Computed values

Crystal & Symmetry & Theory & Result \\
\hline
CoNiCu5 & Cm & vdW-DF-C09 & density of states within about 0.2 eV of the Fermi level 0.772 states/eV per atom; spin polarisation near the Fermi level -39.17 %; largest spin moment on one atom 1.374 μB \\
Heusler GaRu2Ti & - & LDA (VWN) & density of states within about 0.2 eV of the Fermi level 0.889 states/eV per atom; mean Fermi velocity 3.345 10⁵ m/s \\